Calculated properties

Ba3TaTi2O9 [#123] (uniaxially strained by +3% along [110], zero transverse strain) was studied in DFT-PBE, where its energy difference ΔE with respect to the unstrained lattice equals 10.39 meV per atom and its longitudinal stress in uniaxial tension (+) or compression (−) equals 8.274 GPa. Within PET-OMAD-S (machine-learned potential), CdHgS2 [#156] is found to have a mean atomic volume of 25.0 Å³/atom.